{"compound": "Y2ScGaO", "space_group": "P4/mmm", "method": "r²SCAN", "CIELAB lightness L*": 81, "CIELAB a*": 1, "CIELAB b*": 6, "C*_ab": 6}